HSE06 gives monoclinic Hg2Zn2Se3Te in Cm a theoretical E_gap of 0.73 eV.

HSE06 gives trigonal KLiBeTe2 in P3m1 a θ_D from the mean sound velocity of 218.1 K.

HSE06 predicts that rhombohedral BaPd2Sb in R-3m has a D(E) averaged from about 0.2 eV below to about 0.2 eV above E_F of 0.411 states/eV per atom and a ⟨v_F⟩ of 6.029 10⁵ m/s.

evGW0@r2SCAN predicts that Cs2AgIrCl6 in P-3m1 has a theoretical E_gap of 4.87 eV.

r²SCAN predicts that cubic CaIn3 in Pm-3m has a room-temperature resistivity of 11.7 μΩ-cm.

evGW@r2SCAN gives InAl3P2As2 in Pmm2 a theoretical E_g^dir of 2.160 eV.

RS-DDH predicts that zinc-blende AlAs in F-43m (+3% uniaxial strain along [110]) has a theoretical E_g^dir of 2.537 eV. When unstrained AlAs (cubic, F-43m) is measured, the smallest direct gap is 2.95 eV.

PBEsol predicts that hexagonal SrZnOTe in P6_3mc (+1.5% isotropic strain within the (10-10) plane) has a minimum optical phonon frequency ω_min at the Γ point (imaginary modes negative) of 36.08 cm⁻¹, an average ε_∞ of 6.173 and an orientationally averaged refractive index in the long-wavelength limit of 2.485.

OFR2 predicts that karelianite (V2O3) (-3.6% isotropic strain within the (10-10) plane) has a net spin moment of 0.80 μB per atom.

r2SCAN+D3(BJ) predicts that monoclinic Ba3Sr5Si16 in Pm (remark: doubtful: it includes the strain energy of another functional's geometry) has a formation energy of -0.39 eV per atom.

PET-OMat-S (machine-learned potential) predicts that monoclinic AgCd2InSe4 in Cm has a formation energy of -0.51 eV per atom.

PBEsol predicts that monoclinic Bi2AsSe2 in C2/m has an average volume per atom of 26.7 Å³ per atom.